Calculated properties

Calculations on Ru diffusion along the Σ7 (321)[-111] symmetric tilt grain boundary in fcc Ir with r2SCAN (remark: this method missed its lab check; not relaxed in its magnetic state) yield a segregation energy from its most stable site in bulk Ir (negative if bound) of -0.03 eV.